monoclinic Fr2K3Cl5 (C2/m, no. 12)
functional: DFT-PBEsol
conduction-band effective mass: 0.40 m0

orthorhombic PbSnSeS (Pmm2, no. 25), under biaxial strain of +1% in the (100) plane
functional: DFT-PBEsol
volume: 26 Å³ per atom

MgNiCuZn (F-43m)
functional: PET-OMat-S (machine-learned potential)
lowest zone-center optical phonon frequency (negative if imaginary): 126.9 cm^-1

trigonal InAl3N3Sb (P3m1, no. 156)
functional: DFT-HSE06
volume: 16 Å³ per atom

cubic YGaF6 (Fm-3m, no. 225), under biaxial strain of +2% in the (001) plane, other dimensions fixed
functional: DFT-PBEsol
total energy per atom referenced to zero strain: 10.12 meV per atom
mean in-plane normal stress in the tension-positive convention: 4.609 GPa

orthorhombic CsKAgSb (Ama2, no. 40)
functional: PET-OMAD-S (machine-learned potential)
volume: 37 Å³ per atom

PtPdZn (I4mm)
functional: DFT (LDA)
ΔEf: -0.4 eV atom⁻¹

tetragonal PbMoSe4 (I41/a, no. 88)
functional: DFT-r2SCAN
density ρ: 5.854 g/cm3
average nearest-neighbor distance ⟨dNN⟩: 2.444 angstrom
cell length a: 6.402 angstrom
c: 17.14 angstrom
mean Pb-site bond distance (CN = 8): 3.249 angstrom

tetragonal BaPbW2O8 (I-4m2, no. 119)
functional: DFT-PBEsol
shear modulus (VRH average): 13.37 GPa
aggregate Young's modulus Y (VRH): 37.44 GPa
elastic tensor component C11: 103.1 GPa
elastic tensor component C12: 28.27 GPa
elastic tensor component C13: 42.37 GPa

monoclinic Ti3Se2S4 (C2/m, no. 12), P = 4 GPa
functional: HSE06+D3(BJ)
volume: 17 Å³ per atom

V2W (C2/m)
functional: DFT-PBEsol
remark: without LO-TO splitting
highest-frequency Γ mode without LO–TO splitting: 288 cm^-1

tetragonal Sr4PbTe5 (I4/m, no. 87)
functional: rev-vdW-DF2
hole conductivity effective mass (directional harmonic mean): 0.692 m0